Calculated properties

When a neutral O vacancy defect (Vac_O) in tetragonal Ca3Cu2O4Cl2 (I4/mmm) (44-atom host supercell) is calculated with DFT-r2SCAN, the electronic DOS in a window of about ±0.4 eV centered on the Fermi energy is 0.123 states/eV per atom.

We ran DFT-PBE on P substituting for S (next to 3 Ta) in TaWS4 (P-6m2) (under +1% of biaxial strain in the (0001) plane, 25% P) (remark: doubtful: the average over energy may be far from the value at the Fermi level itself, and can even change the other way) and found that its electronic DOS in a window of about ±0.4 eV centered on the Fermi energy is 0.409 states/eV per atom.

We ran DFT (LDA) on TiCoSi (P31m) and found that its electronic DOS in a window of about ±0.4 eV centered on the Fermi energy is 0.722 states/eV per atom.

When a Sb atom occupying a Te lattice site (Sb_Te) in trigonal HfSTe (P3m1) (sublattice concentration 1/9) is calculated with optB88-vdW, the electronic DOS in a window of about ±0.4 eV centered on the Fermi energy is 0.248 states/eV per atom.

We ran rev-vdW-DF2 on Nb substituting for Ti (next to 6 Se) in TiSeTe (P-6m2) (25% Nb) and found that its electronic DOS in a window of about ±0.4 eV centered on the Fermi energy is 0.750 states/eV per atom.

We ran SCAN on a Ta atom occupying a Hf lattice site (Ta_Hf) in cubic Laves phase HfZn2 (dopant: Ta, 25%) (remark: doubtful) and found that its electronic DOS in a window of about ±0.4 eV centered on the Fermi energy is 0.791 states/eV per atom.

We ran DFT-r2SCAN on W substituting for Zr in AlZr (P-6m2) (1 in 18) and found that its electronic DOS in a window of about ±0.4 eV centered on the Fermi energy is 0.914 states/eV per atom.

When a neutral Se vacancy (5-fold site) in Nb2Se3 (P-1) (30-atom cell) is calculated with DFT-PBE, the electronic DOS in a window of about ±0.4 eV centered on the Fermi energy is 0.496 states/eV per atom.

When a Si atom occupying a Tl lattice site (Si_Tl) in rhombohedral Li4La2TlIn (R-3m) (sublattice concentration 1/4) is calculated with DFT-PBEsol, the electronic DOS in a window of about ±0.4 eV centered on the Fermi energy is 0.343 states/eV per atom.

We ran DFT-PBE on a Hf atom occupying a Ti lattice site (Hf_Ti) in orthorhombic TiWSi4 (F222) (sublattice concentration 1/6) and found that its electronic DOS in a window of about ±0.4 eV centered on the Fermi energy is 0.337 states/eV per atom.

When monoclinic Ta2NbC3 (C2/m) is calculated with DFT-PBEsol, the electronic DOS in a window of about ±0.4 eV centered on the Fermi energy is 0.317 states/eV per atom.

We ran DFT-r2SCAN on Zn3Al5 (P2/m) (remark: doubtful: the k-mesh, or the interpolation on it, may be too coarse) and found that its electronic DOS in a window of about ±0.4 eV centered on the Fermi energy is 0.295 states/eV per atom.

We ran DFT-PBE on orthorhombic ordered Hf0.5Ti0.5Si2 (F222) and found that its electronic DOS in a window of about ±0.4 eV centered on the Fermi energy is 0.350 states/eV per atom.

When Ga2AsSb (R3m) is calculated with r²SCAN+SOC (remark: doubtful), the electronic DOS in a window of about ±0.4 eV centered on the Fermi energy is 0.028 states/eV per atom.

When a Hf atom occupying an Y lattice site (Hf_Y) in orthorhombic YAuGe (Cmc21) (sublattice concentration 1/8) is calculated with DFT-r2SCAN, the electronic DOS in a window of about ±0.4 eV centered on the Fermi energy is 0.254 states/eV per atom.

When an Au atom occupying a Pd lattice site (Au_Pd) in orthorhombic Pt3PdSi2 (C222) (sublattice concentration 1/4) is calculated with revTPSS, the electronic DOS in a window of about ±0.4 eV centered on the Fermi energy is 0.294 states/eV per atom.

When Zn substituting for Si in WGeSi (P4/mmm) (12.5% Zn) is calculated with DFT-PBEsol, the electronic DOS in a window of about ±0.4 eV centered on the Fermi energy is 0.266 states/eV per atom.

We ran DFT-PBE on a neutral Ta-on-Ti antisite in TiSiTaC3 (Imm2) (30-atom cell) and found that its electronic DOS in a window of about ±0.4 eV centered on the Fermi energy is 0.382 states/eV per atom.

When the neutral F self-interstitial (F_i) in orthorhombic Ta2F (Fmmm) (36-atom host supercell) is calculated with DFT-r2SCAN, the electronic DOS in a window of about ±0.4 eV centered on the Fermi energy is 0.570 states/eV per atom.

We ran DFT-PBEsol on monoclinic ordered IrPtGe0.5Si1.5 (Pm) and found that its electronic DOS in a window of about ±0.4 eV centered on the Fermi energy is 0.167 states/eV per atom.

When a neutral Mo-on-Mg antisite (Mo_Mg) in monoclinic MgMo4Al (C2/m) (36-atom host supercell) is calculated with r²SCAN+rVV10, the electronic DOS in a window of about ±0.4 eV centered on the Fermi energy is 0.687 states/eV per atom.

When a Zn atom occupying a Si lattice site (Zn_Si) (10-fold site) in orthorhombic Nb5Si3 (Fmmm) (sublattice concentration 1/12) is calculated with DFT-PBEsol, the electronic DOS in a window of about ±0.4 eV centered on the Fermi energy is 0.389 states/eV per atom.

We ran DFT-PBE on a neutral Ge-on-Si antisite (Ge_Si) in rhombohedral ordered Sn0.25Si0.25Ge0.5 (R3m) (28-atom host supercell) and found that its electronic DOS in a window of about ±0.4 eV centered on the Fermi energy is 0.080 states/eV per atom.

We ran DFT-r2SCAN on an O atom occupying a N lattice site (O_N) (site 2 of 3) in rhombohedral ordered Hf0.2Ti0.8N (R-3m) (dopant: O, 5%) and found that its electronic DOS in a window of about ±0.4 eV centered on the Fermi energy is 0.387 states/eV per atom.